DFT results

Formula; Space group; Case; Functional; Remark; Work function [eV]
Sc2SbBi; Pbcm; (100) surface, 8.3 Å film; rev-vdW-DF2; doubtful; 4.53
ZnRuHf2; No. 123; (1 1 0) surface plane, thickness t = 9.1 Å; PBEsol; -; 4.27
Ca2Pd4InSn; P-3m1; (10-10) surface, 11.8 Å film; r²SCAN; -; 3.37
Ti2GeN; No. 166; (11-20) surface plane, thickness t = 9.0 Å; r²SCAN; -; 3.34
Rh2YB2C; No. 139; (1 0 0) surface plane, thickness t = 9.4 Å; HSEsol; -; 4.29
Sb2STe2; -; As_Te (site 1 of 4) in a sheet, substituted fraction x = 1/8; HSE06; doubtful; 5.76
PtIr2Ti3; No. 123; (1 0 1) surface plane, thickness t = 11.1 Å; SOGGA; -; 4.23
Au2BaP4; No. 70; (1 0 0) surface plane, thickness t = 8.2 Å; r²SCAN; doubtful; 4.36
GaBNP; -; Zn_Ga in a sheet, substituted fraction x = 1/8; r²SCAN; doubtful; 5.61
ZrPS; No. 129; (1 0 0) surface plane, thickness t = 7.1 Å; PBEsol; -; 4.50
SnV7; No. 139; (1 0 0) surface plane, thickness t = 10.6 Å; HSE12s; -; 4.47
La5RuSe4; I4/m; (100) surface, 9.5 Å film; PBEsol; -; 2.50
LaNiGe3; I4mm; (100) surface, 8.7 Å film; HSE06; -; 3.72
ZrSnS2Te2; Pm; sheet, 5 layers; r²SCAN+D3(BJ); doubtful; 5.61
Pt8Pd; I4/mmm; (110) surface, 5.9 Å film; BEEF-vdW; -; 5.84
Nb2CN; No. 36; (1 1 0) surface plane, thickness t = 4.1 Å; r²SCAN+SOC; -; 2.77